Calculated properties

PET-MAD-S 1.6 (machine-learned potential) gives SnGe [R-3m, #166] a volume per atom of 29 Å^3/atom. RPBE predicts that TaGe [F-43m, #216] has a volume per atom of 26 Å^3/atom. GFN1-xTB (tight binding) gives SiGe₇ [I-42m, #121] a volume per atom of 24 Å^3/atom. DFT (PBEsol) gives RuCu₃ [P4/mmm, #123] a volume per atom of 12 Å^3/atom.